Crystal & Space group & Case & Method & Remark & Result & measured \\
\hline
Cs-Sr-Zn-Bi compound Cs₂SrZnBi₂ & P-4m2 & - & r2SCAN & - & density 5.445 g/cm³; mean distance to the nearest neighbour 3.463 Å; lattice constant a 5.271 Å; lattice constant c 9.186 Å; mean distance from the Zn site to its 4 nearest neighbours 3.200 Å & - \\
LaZrZn$_6$ & P$\bar{6}$m2, #187 & - & r2SCAN & - & density 7.053 g/cm³; mean distance to the nearest neighbour 2.740 Å; lattice constant a 6.256 Å; lattice constant c 4.323 Å; mean distance from the La site to its 12 nearest neighbours 3.067 Å & - \\
PtPd$_2$In$_3$ & P4/mmm, #123 & - & r2SCAN & - & density 11.89 g/cm³; mean distance to the nearest neighbour 2.832 Å; lattice constant a 3.276 Å; lattice constant c 9.795 Å; mean distance from the Pt site to its 8 nearest neighbours 2.838 Å & - \\
TaVWRu & P4mm, #99 & - & r2SCAN & - & density 14.18 g/cm³; mean distance to the nearest neighbour 2.667 Å; lattice constant a 3.112 Å; lattice constant c 6.251 Å; mean distance from the W site to its 14 nearest neighbours 2.879 Å & - \\
AgCu2Al4 & Cmmm & - & r2SCAN & - & density 5.363 g/cm³; mean distance to the nearest neighbour 2.541 Å; lattice constant a 6.115 Å; lattice constant b 8.381 Å; lattice constant c 4.143 Å; mean distance from the Ag site to its 12 nearest neighbours 2.737 Å & - \\
TiMo$_3$CN$_3$ & Pm$\bar{3}$m, #221 & - & r2SCAN & - & density 8.085 g/cm³; mean distance to the nearest neighbour 2.155 Å; lattice constant a 4.310 Å; mean distance from the Mo site to its 6 nearest neighbours 2.155 Å & - \\
ScZrN$_2$ & R$\bar{3}$m, #166 & - & r2SCAN & - & density 5.822 g/cm³; mean distance to the nearest neighbour 2.270 Å; lattice constant a 3.211 Å; lattice constant c 15.74 Å; mean distance from the Zr site to its 6 nearest neighbours 2.271 Å & - \\
Mo$_2$Rh & Cmme, #67 & - & r2SCAN & - & density 10.82 g/cm³; mean distance to the nearest neighbour 2.628 Å; lattice constant a 3.270 Å; lattice constant b 4.308 Å; lattice constant c 12.85 Å; mean distance from the Rh site to its 14 nearest neighbours 2.846 Å & - \\
InPSSe$_3$ & P1, #1 & - & r2SCAN & - & density 4.118 g/cm³; mean distance to the nearest neighbour 2.209 Å; lattice constant a 5.924 Å; lattice constant b 6.007 Å; lattice constant c 6.274 Å; mean distance from the In site to its 4 nearest neighbours 2.596 Å & - \\
Hf$_2$SnN MAX phase & P6$_3$/mmc, #194 & - & r2SCAN & - & density 12.24 g/cm³; mean distance to the nearest neighbour 2.448 Å; lattice constant a 3.252 Å; lattice constant c 14.51 Å; mean distance from the Hf site to its 3 nearest neighbours 2.255 Å & a = 3.31, c = 14.3 Å (MAX phase) \\
ScTi$_3$N$_4$ & Pm$\bar{3}$m, #221 & - & PBEsol & - & density 5.240 g/cm³; mean distance to the nearest neighbour 2.132 Å; lattice constant a 4.264 Å; mean distance from the Ti site to its 6 nearest neighbours 2.132 Å & - \\
LiClF$_6$ & R$\bar{3}$, #148 & - & PBEsol & doubtful & density 1.910 g/cm³; lattice constant a 9.433 Å; mean distance from the Li site to its 12 nearest neighbours 2.827 Å & - \\
Ti2NiPd & P4mm & - & r2SCAN & - & density 7.443 g/cm³; mean distance to the nearest neighbour 2.554 Å; lattice constant a 3.139 Å; lattice constant c 5.905 Å; mean distance from the Pd site to its 9 nearest neighbours 2.681 Å & - \\
K$_2$CoO$_2$F & P$\bar{3}$m1, #164 & - & r2SCAN & - & density 4.154 g/cm³; mean distance to the nearest neighbour 2.251 Å; lattice constant a 3.062 Å; lattice constant c 9.261 Å; mean distance from the Co site to its 6 nearest neighbours 1.991 Å & - \\
Sn$_2$Ge$_2$Te$_5$Se$_3$ & P1, #1 & - & PBEsol & - & density 5.449 g/cm³; mean distance to the nearest neighbour 2.513 Å; lattice constant a 5.909 Å; lattice constant b 5.982 Å; lattice constant c 10.85 Å; mean distance from Se to its 2 nearest neighbours 2.487 Å & - \\
Ga$_3$BN$_4$ & P6$_3$mc, #186 & - & r2SCAN & - & density 5.825 g/cm³; mean distance to the nearest neighbour 1.720 Å; lattice constant a 6.059 Å; lattice constant c 4.950 Å; mean distance from Ga to its 4 nearest neighbours 1.944 Å; mean distance from B to its 4 nearest neighbours 1.621 Å & - \\
BaCdCu & P$\bar{6}$m2, #187 & - & r2SCAN & - & density 5.891 g/cm³; mean distance to the nearest neighbour 2.995 Å; lattice constant a 4.696 Å; lattice constant c 4.624 Å; mean distance from the Cd site to its 3 nearest neighbours 2.711 Å & - \\
Ba3SrCl4Br4 & I4mm & - & r2SCAN & - & density 3.854 g/cm³; mean distance to the nearest neighbour 3.164 Å; lattice constant a 7.460 Å; lattice constant c 14.88 Å; mean distance from Sr to its 8 nearest neighbours 3.160 Å; mean distance from Ba to its 8 nearest neighbours 3.252 Å & - \\
V$_2$Ir$_3$Ga & P4/mmm, #123 & - & r2SCAN & - & density 15.09 g/cm³; mean distance to the nearest neighbour 2.635 Å; lattice constant a 2.789 Å; lattice constant c 10.58 Å; mean distance from the Ga site to its 12 nearest neighbours 2.693 Å & - \\
Sn$_2$ZrS$_2$Se$_4$ & P$\bar{3}$m1, #164 & - & r2SCAN+rVV10 & - & density 5.182 g/cm³; mean distance to the nearest neighbour 2.662 Å; lattice constant a 3.772 Å; lattice constant c 18.42 Å; mean distance from the Zr site to its 6 nearest neighbours 2.588 Å & - \\
GeTa3C3Sn & Amm2 & - & r2SCAN & - & density 9.494 g/cm³; mean distance to the nearest neighbour 2.163 Å; lattice constant a 3.459 Å; lattice constant b 7.421 Å; lattice constant c 10.50 Å; mean distance from the Ta site to its first shell of neighbours 2.091 Å & - \\
B20 RuGe & P213 & -1% uniaxial strain along [110] & r2SCAN & - & density 10.13 g/cm³; mean distance to the nearest neighbour 2.446 Å; shortest distance from Ru to its first shell of neighbours 2.441 Å; longest distance from Ru to its first shell of neighbours 2.977 Å; mean transverse strain 0.291 % & - \\
LiAl2S3I & Cm & - & r2SCAN & - & density 2.829 g/cm³; mean distance to the nearest neighbour 2.323 Å; lattice constant a 12.68 Å; lattice constant b 3.737 Å; lattice constant c 7.111 Å; β of the conventional cell 98.18 ° & - \\
YCo2BGe & I4mm & - & r2SCAN & - & density 7.158 g/cm³; mean distance to the nearest neighbour 2.259 Å; lattice constant a 3.716 Å; lattice constant c 9.751 Å; mean distance from the Y site to its 12 nearest neighbours 2.919 Å & - \\